First-principles data

crystal & space group & case & functional & remark & refractive index & birefringence & experimental value \\
\hline
tetragonal KIO$_4$ & I4$_1$/a & - & DFT-PBEsol & of the electrons alone, at long wavelengths & 1.69 & 0.0442 & refractive index 1.6205 (tetragonal, at 589 nm) \\
ZrO2 & P42/nmc & - & DFT-r2SCAN & of the electrons alone, at long wavelengths & 2.25 & 0.132 & ZrO2 (phase not stated): size of the birefringence 0.07; ZrO2 (tetragonal, P42/nmc): refractive index 2.05 (film, visible region, approximate) \\
monoclinic Li$_2$SO$_4$·H$_2$O & P2$_1$ & - & BLYP & of the electrons alone, at long wavelengths & 1.48 & 0.0295 & refractive index 1.4765 (at 589 nm, middle principal value), size of the birefringence 0.025 (single crystal, at 532 nm) \\
M-fergusonite NbSmO$_4$ & - & - & DFT-PBE & of the electrons alone, at long wavelengths & 2.17 & 0.105 & - \\
åkermanite (MgCa$_2$Si$_2$O$_7$) & - & - & DFT-r2SCAN & of the electrons alone, at long wavelengths & 1.66 & 0.00828 & refractive index 1.633 (akermanite, at 589 nm), size of the birefringence 0.008 (åkermanite, at 589 nm, approximate value) \\
orthorhombic CuPbAsS$_3$ & Pmn2$_1$ & on the r2SCAN structure & r2SCAN with independent particles and HSE06's gap & at long wavelengths & 2.81 & 0.0399 & - \\
scheelite-type GdLiF$_4$ & - & - & RPBE & of the electrons alone, at long wavelengths & 1.54 & 0.0430 & - \\
NdPO4 & P21/c & - & DFT-HSE06 & of the electrons alone, at long wavelengths & 1.78 & 0.0676 & refractive index 1.795 (monazite, at 589 nm, middle principal value, natural mineral) \\
brucite MgO$_2$H$_2$ & - & - & DFT-PBE & of the electrons alone, at long wavelengths & 1.61 & 0.00788 & refractive index 1.566 (brucite, single crystal, at 589 nm, mean of principal indices), size of the birefringence 0.02 (brucite, single crystal, at 589 nm) \\
ScF3 & Pm-3m & - & revPBE & of the electrons alone, at long wavelengths & 1.49 & 0.000 & refractive index 1.401 (at 589 nm) \\
chalcopyrite CdSnP2 & I-42d & - & HSE06+D3 & of the electrons alone, at long wavelengths & 3.08 & 0.0281 & refractive index 3.1 (chalcopyrite, at 1600 nm) \\
orthorhombic I & - & - & HSE06+D3 & of the electrons alone, at long wavelengths & 2.91 & 1.98 & refractive index 3.34 (at 1800 nm) \\
NiTa2O6 & P42/mnm & - & PBE+U & of the electrons alone, at long wavelengths & 2.35 & 0.111 & - \\
monoclinic Ti$_2$Nd$_2$O$_7$ & P2$_1$ & - & PBE+D3 & of the electrons alone, at long wavelengths & 2.35 & 0.118 & - \\
monoclinic Ti$_3$Nd$_2$BaO$_{10}$ & P2$_1$/m & - & r2SCAN0 & it relaxed far from the starting structure; of the electrons alone, at long wavelengths & 2.07 & 0.0449 & - \\
tetragonal BaO2 & I4/mmm & - & revPBE & of the electrons alone, at long wavelengths & 1.86 & 0.0235 & refractive index 1.85 (at 589 nm, greatest principal value) \\
Bi4Si3O12 & I-43d & - & revPBE & of the electrons alone, at long wavelengths & 2.02 & 0.000 & refractive index 2.05 (eulytine, at 589 nm) \\
anglesite (PbSO4) & Pnma & - & DFT-r2SCAN & of the electrons alone, at long wavelengths & 1.88 & 0.0191 & refractive index 1.88 (anglesite, at 589 nm, single value), size of the birefringence 0.017 (anglesite, single crystal, at 589 nm) \\
wurtzite CdS & - & on the r2SCAN+rVV10 structure & r2SCAN with spin-orbit coupling, by independent particles and with the shift to HSE06's gap, at 589 nm & - & 2.47 & 0.00268 & refractive index 2.5 (average index), size of the birefringence 0.023 (hexagonal, at 589 nm) \\
cubic double perovskite WZnBa$_2$O$_6$ & - & - & HSEsol & of the electrons alone, at long wavelengths & 2.09 & 0.000 & - \\
phenacite-type MoLi$_2$O$_4$ & - & - & r2SCAN0 & of the electrons alone, at long wavelengths & 1.63 & 0.00510 & - \\
powellite (MoCaO$_4$) & - & - & HSEsol & of the electrons alone, at long wavelengths & 1.90 & 0.00436 & refractive index 1.97 (powellite, at 589 nm, single listed index), size of the birefringence 0.011 (powellite, at 589 nm) \\
orthorhombic FeBaF$_4$ & Cmc2$_1$ & on the r2SCAN+D4 structure & DFT-HSE06 & on the structure from r²SCAN+D4, of the electrons alone, at long wavelengths & 1.54 & 0.0368 & - \\
HgSb4S8 & C2/c & - & DFT-PBEsol & of the electrons alone, at long wavelengths & 3.64 & 0.644 & - \\